DFT results

[GGA-PBEsol] PtPdCo2 (space group C2/m): DOS within ~0.2 eV of EF = 1.044 states/eV per atom, ⟨vF⟩ = 3.202 10⁵ m/s, spin polarization near the Fermi level = -69.53 %, max. atomic spin moment ms = 1.946 μB
[LDA] Ga4NSb3 (space group Amm2) (remark: doubtful: the result may have an error that comes from the set-up or the analysis): average distance from the Ga site to its first coordination shell = 2.315 angstrom